Computed values

With GGA-PBEsol, we obtain for TiCoPtAl [F-43m, No. 216] (-1.2% uniaxial deformation along [001]) a crystal density of 10.04 g/cc, an average nearest-neighbor distance of 2.605 angstrom, a d_min(Ti–first shell) of 2.605 angstrom, a distance from titanium to the furthest atom in its first coordination sphere of 2.605 angstrom and a mean strain normal to the load axis of 0.572 %.

With DFT-LDA, we obtain for V2Al [Fmmm, No. 69] (remark: doubtful: it includes the strain energy of another functional's geometry) a structural energy difference relative to the I4/mmm form of 47.11 meV/atom.

With GGA-PBEsol, we obtain for rhombohedral CdSnO3 (+2.4% uniaxial deformation along [1-100]) a CBM effective mass of 0.16 m_e.

Calculations on MnFe2Al3 [Cmmm] (at 8 GPa) with WC yield a mean density of states in a window of roughly ±0.2 eV centred on EF of 0.930 states/eV per atom, a spin polarisation near the Fermi level of -67.83 % and a maximum local spin moment of 2.005 μ_B.

Calculations on Mn3CoIn4 [P4/mmm, No. 123] with GGA-PBEsol yield a magnetization M of 1.04 μB/atom.

With GW (G₀W₀@PBE), we obtain for GeSiO4 [I4_1md, No. 109] ((001) biaxial strain, ε∥ = +3%, ε⊥ = 0) a calculated minimum direct band gap of 4.950 eV.

Calculations on MoW3 [Cmcm, No. 63] with MACE-MPA-0 (machine-learned potential) yield a V/N of 15.9 Å3/atom.

Calculations on BiSb3P4S4 [P1, No. 1] with r2SCAN+D3(BJ) yield a calculated minimum direct band gap of 1.349 eV.

Calculations on VCd3 [Pm-3m, No. 221] (-1.5% uniaxial deformation along [110]) with SCAN (remark: not the ground state) yield a mean density of states in a window of roughly ±0.2 eV centred on EF of 0.641 states/eV per atom, a ⟨vF⟩ of 4.859 10⁵ m/s, a spin polarisation near the Fermi level of 25.60 % and a maximum local spin moment of 2.721 μ_B.

With r²SCAN, we obtain for NaSr2Fe2N3 [C2/c] a V/N of 16.3 Å3/atom.

With evGW0@r2SCAN, we obtain for KGaBr6 [P1, No. 1] a calculated electronic band gap of 5.42 eV.

Calculations on SnGe2Te3 [P21/m] with r2SCAN+rVV10 yield a crystal density of 5.932 g/cc, an average nearest-neighbor distance of 2.770 angstrom, a lattice constant a of 6.528 angstrom, a lattice constant b of 4.138 angstrom, a lattice constant c of 13.50 angstrom and a β (conventional cell) of 96.72 deg.

With r²SCAN, we obtain for Hf2TaVS8 [P3m1, No. 156] a magnetization M of 0.09 μB/atom.

With GGA-PBEsol, we obtain for UReB3 [P6_3/mmc, No. 194] (+2.4% uniaxial deformation along [11-20]) a mean density of states in a window of roughly ±0.2 eV centred on EF of 0.732 states/eV per atom, an energy relative to the unstrained structure of 10.43 meV/atom and a σ (uniaxial, tension positive) of 12.10 GPa.

With r²SCAN, we obtain for MoNi5Al4 [P4/mmm] (+1.5% biaxial strain in the (001) plane) a strain perpendicular to the (001) plane of -2.044 %.

With GGA-PBEsol, we obtain for NbS [Fm-3m] a mean density of states in a window of roughly ±0.2 eV centred on EF of 0.880 states/eV per atom, a ⟨vF⟩ of 7.308 10⁵ m/s and a ΔE relative to the NiAs-type structure of 481.9 meV/atom.

With r²SCAN, we obtain for VFe3PtNi [Pmm2, No. 25] (pressure: 2.5 GPa) (remark: doubtful) a magnetization M of 1.15 μB/atom.

With GGA-PBEsol, we obtain for TiVN2 [C2/m] (-0.75% uniaxial strain along [001]) a V/N of 8.9 Å3/atom.

Calculations on Mn4GaC2As [P-6m2, No. 187] (spin-restricted) with GGA-PBEsol yield a mean density of states in a window of roughly ±0.2 eV centred on EF of 1.139 states/eV per atom and a total energy relative to the ferromagnetically initialized calculation of 116.0 meV per Mn atom.

With GGA-PBEsol, we obtain for Ir7Zn [Fm-3m, No. 225] a V/N of 14.0 Å3/atom.

With DFT-LDA, we obtain for C8H6I4 [P-1, No. 2] (pressure: 1.5 GPa) a hole effective mass (harmonic mean over directions) of 0.942 m_e.

Calculations on TiSi2O6 [C2] (+5.4% shear strain between [001] and [010]) with GW (G₀W₀@PBEsol) yield a calculated minimum direct band gap of 7.320 eV.

With rev-vdW-DF2, we obtain for InB7P6As2 [P3m1, No. 156] ((0001)-plane biaxial strain: -1.6%) a mean density of states in a window of roughly ±0.4 eV centred on EF of 0.108 states/eV per atom, an energy relative to the unstrained structure of 7.996 meV/atom and a mean in-plane stress (negative in compression) of -5.909 GPa.

With r²SCAN, we obtain for MgGa2Te4 [I422, No. 97] (pressure: 4 GPa) a V/N of 27.1 Å3/atom.